compound  symmetry  case  method  remark  result  observed
orthorhombic Nd<sub>2</sub>Rh<sub>3</sub>Ge<sub>5</sub>  Ibam, #72  -  PBE  4f moments left out  net magnetic moment μ 0.00 μB/atom  -
tetragonal RbMn<sub>2</sub>AsTe  I4mm, #107  -  r2SCAN+rVV10  -  volume per atom 27.1 Å^3/atom  -
tetragonal Mn<sub>2</sub>Co<sub>4</sub>BeZn  P4/mmm, #123  -  r2SCAN  -  heat of formation 0.00 eV atom⁻¹  -
rhombohedral GaCrO<sub>3</sub>  R3c, #161  -  r2SCAN+rVV10  -  volume per atom 9.6 Å^3/atom  -
orthorhombic Ca<sub>3</sub>Cu<sub>3</sub>ZnGa  Cmc2<sub>1</sub>, #36  -  PBE  -  volume per atom 21.1 Å^3/atom  -
monoclinic K<sub>2</sub>SnGeF<sub>6</sub>  Pm, #6  -  r2SCAN+rVV10  -  net magnetic moment μ 0.00 μB/atom  -
orthorhombic CsCuSe  Cmcm, #63  -  HSE06+D3  -  computed minimum direct band gap 3.00 eV; density 4.77 g/cm³; energy relative to competing phases 51 meV atom⁻¹  -
SrLaCr2As4  P21/m  -  PBE  -  density 5.93 g/cm³; energy relative to competing phases 61 meV atom⁻¹; cohesive energy 3.95 eV atom⁻¹; density of states at the Fermi level 0.47 per eV per atom  -
SeCl4  I-43m  -  r2SCAN+D4  -  density 2.67 g/cm³; energy relative to competing phases -226 meV atom⁻¹  SeCl4 (C2/c): density 2.6 g/cm³ (298 K)
hexagonal Mg<sub>2</sub>NiSi  P6<sub>3</sub>/mmc, #194  -  r2SCAN  -  net magnetic moment μ 0.00 μB/atom  -
galaxite (manganese aluminum oxide)  -  -  r2SCAN  -  volume per atom 9.8 Å^3/atom  -
orthorhombic LuPd<sub>2</sub>Ge  Pnma, #62  -  r2SCAN  -  volume per atom 17.6 Å^3/atom  -
tetragonal UMnSiO  P4/nmm, #129  -  r2SCAN+rVV10  -  maximum atomic magnetic moment μ<sub>max</sub> 3.30 μB; saturation magnetisation μ_0M_s 0.00 T; Fermi-level spin polarization magnitude 0.0 %; energy by which FM order is favored over the best competing order -129 meV per magnetic atom  -
NbI2Br3  C2/m  -  r2SCAN+D4  -  volume per atom 35.2 Å^3/atom  -
Mo2N  P-31m  -  r2SCAN  -  net magnetic moment μ 0.00 μB/atom  -
trigonal VTcBr<sub>6</sub>  P31m, #157  -  r2SCAN+U+rVV10  -  heat of formation -0.84 eV atom⁻¹  -
orthorhombic ScWB<sub>4</sub>  Cmmm, #65  spin polarization neglected  r2SCAN  -  computed VBM–CBM gap 0.00 eV  -
rhombohedral Ag<sub>3</sub>BiS<sub>3</sub>  R3c, #161  -  r2SCAN with spin-orbit coupling  -  r2SCAN spin splitting at the valence band maximum 0.000 meV; valence-band-edge Rashba constant calculated with r²SCAN 0.11 eV Å; single-axis spin fraction at the valence band edge in r²SCAN 50 %; overall single-axis fraction of the VBM spin texture (r2SCAN) 50 %; CBM spin splitting (r2SCAN) 396 meV  -
tetragonal Ta<sub>4</sub>Os<sub>4</sub>Ir<sub>5</sub>Pt<sub>3</sub>  P-42m, #111  -  PBE  -  heat of formation -0.52 eV atom⁻¹  -
scheelite yttrium lithium fluoride  -  -  r2SCAN0  -  heat of formation -4.16 eV atom⁻¹  -
tetragonal Sr<sub>4</sub>Bi<sub>2</sub>O  I4/mmm, #139  -  HSE06  -  computed VBM–CBM gap 1.42 eV  -
hexagonal SrFeSn<sub>2</sub>O<sub>6</sub>  P6<sub>3</sub>/mcm, #193  -  r2SCAN+U  -  volume per atom 14.9 Å^3/atom  -
NaFeRhO4  Pc  -  r2SCAN+U  -  heat of formation -1.42 eV atom⁻¹  -
VWPt2  I-4m2  no spin  r2SCAN  -  bulk modulus K 281 GPa  -